Y-Ta co-doped Pbcn HfO$_{2}$ (6.25 cat.% Y, 6.25 cat.% Ta), polar-phase (001) in-plane lattice, ε$_{∥}$ = 0%, this phase in its lowest-energy epitaxial orientation, single quasirandom Hf$_{28}$Y$_{2}$Ta$_{2}$O$_{64}$ supercell
functional: HSE06 on r2SCAN+rVV10 geometries
remark: not checked against measurements
energy relative to the polar orthorhombic Pca2_1 film: 3.6 meV per formula unit

beta-Ga$_{2}$O$_{3}$, In–vacancy defect pair (In$_{\mathrm{Ga}}$–V$_{\mathrm{Ga}}$), charge -1, spin 1, on the Ga site with 4 O at a mean 1.84 Å and the Ga site with 6 O at a mean 2.00 Å, about Cs symmetry, nucleus: Ga with 6 O at 1.92 to 2.10 Å, 8.52 Å from the atom with the most spin, mean of 2 alike
functional: DFT-HSE06
remark: the isotropic part lacks core polarization
gallium-69 hyperfine parameter along the principal axis of weakest coupling: -43.5 MHz
middle principal value of A(⁶⁹Ga) by magnitude: -43.8 MHz
principal value of A(⁶⁹Ga) with the greatest magnitude: -44.3 MHz

amorphous mixed oxide of indium, gallium and zinc in the atomic proportions 2:3:1, O atom (bonded to 3 In and 1 Zn; 3.40 Å from the defect) at interstitial H (charge +1; as a hydroxyl; nearest metals Ga at 2.4 Å, Ga at 2.5 Å, Ga at 2.6 Å, In at 2.8 Å and Zn at 2.8 Å)
functional: HSE06 on r2SCAN geometries
remark: such values missed their lab check; a learned potential made the glass; the sign means little, as η is near 1
C_Q (e²qQ/h) of ¹⁷O: 1.98 MHz

W–O bond cleavage in WO$_{2}$(OH)-OWO$_{2}$OH (a cluster model of WO$_{3}$) by Cl⁻ in aqueous solution, plus 3 explicit H2O, etchant conc. 1 M, route beginning with attachment of the incoming group to the metal
functional: r2SCAN-D4/SMD//B3LYP-D4
remark: this method missed its lab check; includes the metal's uptake of water; the metal may hold too few waters; forms with a further bridge, which can be much lower, were left out
free energy of the pre-reaction complex with respect to the isolated reactants at 25 °C: -53.8 kJ/mol
free energy of the W–Cl bond-forming transition state TS1 relative to the isolated reactants at 25 °C: -46.4 kJ/mol
G(intermediate) − G(separated reactants) at 25 °C (bond intact, new non-aqua ligand on the metal): -57.0 kJ/mol
free energy of the product complex with respect to the isolated reactants at 25 °C: -19.3 kJ/mol